[DFT-PBE] tetragonal Si2W (100) [I4/mmm, tetragonal], 4.8 Å film: computed Eg = 0.00 eV [measured: Si2W (hexagonal, P6222): band gap = 0.4 eV (film, resistivity vs temperature)]